CoSi$_{2}$ (Fm$\bar{3}$m, cubic), CaF2-type, uniaxial tensile stress along [100] superimposed on a fixed hydrostatic pressure of 8 GPa, other stresses relaxed, stress and strain measured from the pressurized state
functional: r2SCAN
remark: run without spin, though a magnetic state lies lower at the highest stress; past the first instability in r2SCAN
d(Si–Si) (most elongated Si–Si bond, tensile strain ε = 15%): 3.017 Å
d(Si–Si) (most elongated Si–Si bond, tensile strain ε = 17.5%): 3.083 Å
d(Si–Si) (most elongated Si–Si bond, tensile strain ε = 20%): 3.148 Å
d(Si–Si) (most elongated Si–Si bond, tensile strain ε = 22.5%): 3.214 Å
d(Si–Si) (most elongated Si–Si bond, tensile strain ε = 25%): 3.280 Å
d(Si–Si) (most elongated Si–Si bond, tensile strain ε = 27.5%): 3.345 Å

Si (Fd$\bar{3}$m, cubic), fully relaxed (001)[100] shear deformation
functional: r2SCAN
remark: past the first instability in r2SCAN
interatomic distance of the Si-Si neighbours stretched most by the load at 24.5% strain in shear: 2.433 Å
interatomic distance of the Si-Si neighbours stretched most by the load at 25.6% strain in shear: 2.433 Å
interatomic distance of the Si-Si neighbours stretched most by the load at 28% strain in shear: 2.432 Å
interatomic distance of the Si-Si neighbours stretched most by the load at 31.5% strain in shear: 2.422 Å

MoSi$_{2}$ (I4/mmm, tetragonal), C11b-type structure, tensile axis [100], uniaxial stress state
functional: r2SCAN
remark: past the first instability in r2SCAN
d(Si–Si) (most elongated Si–Si bond, tensile strain ε = 15%): 2.752 Å
d(Si–Si) (most elongated Si–Si bond, tensile strain ε = 16.4%): 2.765 Å
d(Si–Si) (most elongated Si–Si bond, tensile strain ε = 17.5%): 2.774 Å
d(Si–Si) (most elongated Si–Si bond, tensile strain ε = 18.1%): 2.779 Å
d(Si–Si) (most elongated Si–Si bond, tensile strain ε = 18.8%): 2.782 Å
d(Si–Si) (most elongated Si–Si bond, tensile strain ε = 20%): 2.789 Å

WSi2 (I4/mmm), C11b structure, under a constant hydrostatic pressure of 8 GPa, in tension along [100], other stresses relaxed, stress and strain counted from the hydrostatic state
functional: r2SCAN
remark: past the first instability in r2SCAN
d(Si–Si) (most elongated Si–Si bond, tensile strain ε = 15%): 2.716 Å
d(Si–Si) (most elongated Si–Si bond, tensile strain ε = 16.2%): 2.726 Å
d(Si–Si) (most elongated Si–Si bond, tensile strain ε = 17.5%): 2.733 Å